Simulation summary

Q: What does DFT (r2SCAN) give for interstitial B at the Σ3 (111)[1-10] symmetric tilt grain boundary in bcc W (one B atom per 0.17 nm² of boundary, pulled along its normal at 0 K with the lateral lattice held, 30-site bicrystal 4.5 Å across at its narrowest with boundaries 14 Å apart, strain counted from the clean bicrystal's length)?
A: The distance between the B-W neighbours that the load stretches most (at the highest stress) is 2.88 Å, the radius of the largest void, to the nearest nucleus (at the highest stress) is 2.2 Å and the largest lateral slip between neighbouring atoms (at the highest stress) is 0.6 Å.